Computed values

[rev-vdW-DF2//r²SCAN+rVV10] initially bare Rh(111), after adsorbing 16.1 O per nm², reaction 1/2 O2(g) → O(surface), 0.75 nm² cell (remark: r2SCAN+rVV10 missed its lab check; r2SCAN+rVV10's magnetism here may be an artefact): mean reaction energy (from zero up to this coverage) = -1.35 eV, mean reaction energy (from 12.1 per nm² up to this coverage) = -0.47 eV
[HSE06//r²SCAN+rVV10] initially bare 4H-SiC(11-20), after adsorbing 3.7 HCl per nm², reaction HCl(g) → HCl(surface, split or whole), 1.07 nm² cell (remark: r2SCAN+rVV10 missed its lab check on metals): mean reaction energy (from zero up to this coverage) = -3.34 eV, mean reaction energy (from 0.9 per nm² up to this coverage) = -3.39 eV
[RPBE//r²SCAN+rVV10] rearranged bare β-Si3N4(0001) after HF adsorption to a coverage of 1.3 nm⁻², reaction HF(g) → HF(surface, split or whole), surface unit cell of 1.50 nm² (remark: not checked against measurements; its edge-sharing tetrahedra may be unusually reactive): mean reaction energy (from zero up to this coverage) = -3.64 eV, mean reaction energy (from 0.7 per nm² up to this coverage) = -3.65 eV
[HSE06//r²SCAN+rVV10] Ge(100)-p(2×2) + 0.8 S/nm², adsorbed on the bare buckled-dimer surface, reaction H2S(g) → S(surface) + H2(g), surface unit cell of 1.28 nm² (remark: r2SCAN+rVV10 missed its lab check on metals): mean reaction energy (from zero up to this coverage) = -0.54 eV
[HSE06//r²SCAN+rVV10] silicon (100)-(2×1) with a single bromine on each dimer atom, after 0.8 Br per nm² are replaced by fluorine, reaction Br(surface) + HF(g) → F(surface) + HBr(g), surface unit cell of 1.18 nm² (remark: r2SCAN+rVV10 missed its lab check on metals): mean reaction energy (from zero up to this coverage) = -0.23 eV
[rev-vdW-DF2//r²SCAN+rVV10] Au(100) slab, initially bare, with F surface coverage of 0.7 atoms per square nanometre, reaction 1/2 F2(g) → F(surface), surface unit cell of 1.34 nm² (remark: r2SCAN+rVV10 missed its lab check): mean reaction energy (from zero up to this coverage) = -1.98 eV
[HSE06//r²SCAN+rVV10] initially bare α-quartz SiO2(0001), closed by siloxane bridges, after adsorbing 2.8 HBr per nm², reaction HBr(g) → HBr(surface, split or whole), 1.44 nm² cell (remark: not checked against measurements; a rebuilt layer, which a real surface needn't reach): mean reaction energy (from zero up to this coverage) = -0.53 eV, mean reaction energy (from 1.4 per nm² up to this coverage) = -0.43 eV
[rev-vdW-DF2//r²SCAN+rVV10] initially bare W(100), after adsorbing 15.0 F per nm², reaction HF(g) → F(surface) + 1/2 H2(g), 0.80 nm² cell (remark: r2SCAN+rVV10 missed its lab check; r2SCAN+rVV10's magnetism here may be an artefact): mean reaction energy (from zero up to this coverage) = -1.47 eV
[r²SCAN+rVV10] Pd(111) slab, initially bare, with Cl surface coverage of 15.3 atoms per square nanometre, reaction Cl(g) → Cl(surface), surface unit cell of 0.79 nm² (remark: this method missed its lab check; a rebuilt layer, which a real surface needn't reach; its electronic state is in doubt; r2SCAN+rVV10's magnetism here may be an artefact): mean reaction energy (from zero up to this coverage) = -2.59 eV
[RPBE//r²SCAN+rVV10] initially bare rutile GeO2(110), after adsorbing 3.7 HF per nm², reaction HF(g) → HF(surface, split or whole), 1.07 nm² cell (remark: not checked against measurements; sensitive to the slab's thickness): mean reaction energy (from zero up to this coverage) = -0.94 eV, mean reaction energy (from 2.8 per nm² up to this coverage) = -0.56 eV
[r²SCAN+rVV10] Ru(10-10) slab, initially bare, with N surface coverage of 13.1 atoms per square nanometre, reaction N(g) → N(surface), surface unit cell of 0.92 nm² (remark: this method missed its lab check; a rebuilt layer, which a real surface needn't reach; r2SCAN+rVV10's magnetism here may be an artefact): mean reaction energy (from zero up to this coverage) = -5.15 eV
[HSE06//r²SCAN+rVV10] GaN(10-10) with one NH2 on each top Ga and one H on each top N, after 1.0 NH2 per nm² are replaced by Cl, reaction NH2(surface) + HCl(g) → Cl(surface) + NH3(g), surface unit cell of 0.99 nm² (remark: not checked against measurements): mean reaction energy (from zero up to this coverage) = -1.15 eV